[r²SCAN] NbCu3 (P4/mmm, No. 123): DOS near E_F (about ±0.2 eV) = 0.502 states/eV per atom, average band velocity magnitude at E_F = 5.490 10⁵ m/s
[WC] AgSn2 (Fm-3m, No. 225), +1.6% biaxial strain parallel to (111): DOS near E_F (about ±0.2 eV) = 0.506 states/eV per atom, average band velocity magnitude at E_F = 9.985 10⁵ m/s
[GGA-PBEsol] YRuP (P-62m): DOS near E_F (about ±0.2 eV) = 0.298 states/eV per atom, Voigt–Reuss–Hill shear modulus = 90.27 GPa, E_Hill = 228.8 GPa, C11 = 267.6 GPa, C12 = 101.4 GPa, C13 = 113.7 GPa
[WC] TiMo2N (P4/nmm, No. 129): DOS near E_F (about ±0.2 eV) = 0.610 states/eV per atom